Calculated properties

[MS2] monoclinic HfZrSn₂S₈ [P2/m], neutral copper interstitial defect, supercell of 24 atoms (remark: doubtful): total spin moment m_s of the cell = 0.398 μB, largest single-site spin moment (m_max) = 0.059 μB
[r2SCAN] CsMnCl3 [Pm-3m], neutral Cl vacancy, 40-atom cell (remark: doubtful: the moment doesn't fit the electron count, so bands are partly filled on this k-mesh): total spin moment m_s of the cell = 0.771 μB, largest single-site spin moment (m_max) = 4.467 μB